First-principles data

compound  space group  system  theory  specific surface energy [J/m2]
Be₅B₁₂  R3m  (202̄5) surface  DFT-r2SCAN  1.58